Calculated properties

HSE06 run on Pb3P2O8 (C2/m) finished: calculated band gap E_g = 4.63 eV
PBEsol+SOC run on cobalt titanium silicide (Co3Ti2Si) (P-3m1) finished: near-Fermi-level density of states (DOS, window half-width ≈ 0.2 eV) = 0.819 states/eV per atom, largest on-site spin moment = 0.938 μ_B, magnitude of the largest atomic orbital magnetic moment = 0.036 μ_B
PBEsol run on RuMn (P4/mmm) finished: near-Fermi-level density of states (DOS, window half-width ≈ 0.4 eV) = 1.143 states/eV per atom, G_VRH = 163.4 GPa, E_Hill = 406.2 GPa, largest on-site spin moment = 1.634 μ_B, ν_H = 0.243, polycrystalline P-wave velocity = 6.737 km s⁻¹
PET-OMAD-S (machine-learned potential) run on strontium gold antimonide (Sr4Au3Sb) (I4/mmm), ε_biax = +1% in the (001) plane finished: E_strained − E_unstrained = 1.362 meV per atom, direction-averaged in-plane stress σ_ip (positive for tension) = 0.782 GPa